{"compound": "monoclinic Hf7TiC6N2", "space_group": "Cm, no. 8", "system": "boron atom occupying a nitrogen lattice site (site 2 of 2), 1 out of 4", "method": "r²SCAN", "DOS within ~0.4 eV of EF [states/eV per atom]": 0.140}
{"compound": "W2GeSi3", "space_group": "P21/m", "system": "Al substituting for Ge, 1 in 4", "method": "optB88-vdW", "DOS within ~0.4 eV of EF [states/eV per atom]": 0.213}
{"compound": "Ge2BiInTe5", "space_group": "P3m1", "system": "Sn substituting for In, 1 in 4", "method": "r2SCAN+rVV10", "DOS within ~0.4 eV of EF [states/eV per atom]": 0.241}
{"compound": "tetragonal HfCoGe2", "space_group": "P4/nmm, no. 129", "system": "tungsten atom occupying a hafnium lattice site, 1 out of 8", "method": "r²SCAN", "DOS within ~0.4 eV of EF [states/eV per atom]": 0.484}
{"compound": "monoclinic Zr2Ti3Ni2", "space_group": "C2/m, no. 12", "system": "silver atom occupying a nickel lattice site, 1 out of 8", "method": "r²SCAN", "DOS within ~0.4 eV of EF [states/eV per atom]": 1.048}
{"compound": "cubic Nb3Se", "space_group": "Pm-3n, no. 223", "method": "r²SCAN", "DOS within ~0.4 eV of EF [states/eV per atom]": 0.525}
{"compound": "orthorhombic Pt4NiCu11", "space_group": "Fmmm, no. 69", "system": "neutral platinum-on-copper antisite (site 5 of 5), supercell of 32 atoms", "method": "BEEF-vdW", "DOS within ~0.4 eV of EF [states/eV per atom]": 0.666}
{"compound": "Pd2Ga3", "space_group": "C2/m", "method": "GGA-PBEsol", "DOS within ~0.4 eV of EF [states/eV per atom]": 0.270}
{"compound": "rhombohedral PtNi3GeSi3", "space_group": "R3, no. 146", "system": "antimony atom occupying a germanium lattice site, 1 out of 4", "method": "HSEsol", "remark": "doubtful: the average over energy may be far from the value at the Fermi level itself, and can even change the other way", "DOS within ~0.4 eV of EF [states/eV per atom]": 0.208}
{"compound": "monoclinic Ca2AgZn5", "space_group": "P21/m, no. 11", "method": "r2SCAN+SOC", "DOS within ~0.4 eV of EF [states/eV per atom]": 0.444}
{"compound": "Ta7Mo", "space_group": "P2/m", "system": "neutral Mo-on-Ta antisite (site 2 of 4), 32-atom cell", "method": "HSE12s", "DOS within ~0.4 eV of EF [states/eV per atom]": 0.966}
{"compound": "monoclinic Sn2GeTe2Se2", "space_group": "C2/m, no. 12", "method": "r²SCAN", "DOS within ~0.4 eV of EF [states/eV per atom]": 0.359, "isotropic shear modulus μ (Hill approximation) [GPa]": 16.89, "Young's modulus (Voigt–Reuss–Hill average) [GPa]": 45.18, "frequency of the highest optical mode at Γ in the computed cell [1/cm]": 179.9, "energy of mixing ΔE_mix (reference states: Sn2GeTe4 and Sn2GeSe4, both in space group C2/m) [meV per atom]": 23.15, "Poisson's ratio (Voigt–Reuss–Hill average)": 0.338}
{"compound": "hexagonal Hf6GaBi2", "space_group": "P-62m, no. 189", "system": "neutral hafnium-on-bismuth antisite, supercell of 27 atoms", "method": "OFR2", "DOS within ~0.4 eV of EF [states/eV per atom]": 0.604}
{"compound": "Ti6Ir7Al16", "space_group": "Fm-3m", "system": "Mn substituting for Ir (site 1 of 2), 1 in 7", "method": "GGA-PBEsol", "DOS within ~0.4 eV of EF [states/eV per atom]": 0.591, "spin polarization P close to the Fermi level [%]": -6.38, "total spin moment ms of the cell [μB]": 2.349, "maximum atom-resolved spin moment [μB]": 1.682}
{"compound": "cubic Ti4Co7Ge6", "space_group": "Im-3m, no. 229", "method": "r²SCAN", "DOS within ~0.4 eV of EF [states/eV per atom]": 0.739}
{"compound": "monoclinic WMo3P6As2", "space_group": "Cm, no. 8", "system": "germanium atom occupying a phosphorus lattice site (site 2 of 6), 1 out of 18", "method": "r2SCAN+D3(BJ)", "DOS within ~0.4 eV of EF [states/eV per atom]": 0.204}
{"compound": "hexagonal LaPdP", "space_group": "P63/mmc, no. 194", "system": "calcium atom occupying a lanthanum lattice site, 1 out of 8", "method": "WC", "remark": "doubtful", "DOS within ~0.4 eV of EF [states/eV per atom]": 0.241}
{"compound": "orthorhombic WAlO4", "space_group": "Cmmm, no. 65", "system": "scandium atom occupying a tungsten lattice site, 1 out of 4", "method": "MS1", "remark": "doubtful: the average over energy may be far from the value at the Fermi level itself, and can even change the other way", "DOS within ~0.4 eV of EF [states/eV per atom]": 0.121}
{"compound": "tetragonal WRu2", "space_group": "I41/amd, no. 141", "method": "HSE", "DOS within ~0.4 eV of EF [states/eV per atom]": 0.564}
{"compound": "tetragonal Pd14AuBi", "space_group": "P4/mmm, no. 123", "system": "neutral palladium-site vacancy (site 5 of 5), supercell of 32 atoms", "method": "r2SCAN+SOC", "DOS within ~0.4 eV of EF [states/eV per atom]": 1.268}
{"compound": "isoferroplatinum (FePt3)", "system": "rhodium atom occupying a platinum lattice site, 1 out of 24", "method": "BEEF-vdW", "remark": "not the ground state", "DOS within ~0.4 eV of EF [states/eV per atom]": 1.066, "spin polarization P close to the Fermi level [%]": -38.41, "total spin moment ms of the cell [μB]": 34.17, "maximum atom-resolved spin moment [μB]": 3.176}
{"compound": "triclinic Hf3Nb4C2N5", "space_group": "P1, no. 1", "system": "selenium atom occupying a nitrogen lattice site (site 3 of 5), 1 out of 10", "method": "r2SCAN+rVV10", "remark": "doubtful: the cells may differ in a second way, such as a distortion that only some of them made, so their differences needn't come from the stated change", "DOS within ~0.4 eV of EF [states/eV per atom]": 0.294}
{"compound": "orthorhombic UPO4Cl", "space_group": "Cmcm, no. 63", "system": "sulfur atom occupying a chlorine lattice site, 1 out of 4", "method": "r²SCAN", "remark": "doubtful", "DOS within ~0.4 eV of EF [states/eV per atom]": 0.250, "spin polarization P close to the Fermi level [%]": 99.99}
{"compound": "hexagonal ZrAuIn", "space_group": "P63/mmc, no. 194", "method": "mBEEF", "DOS within ~0.4 eV of EF [states/eV per atom]": 0.375}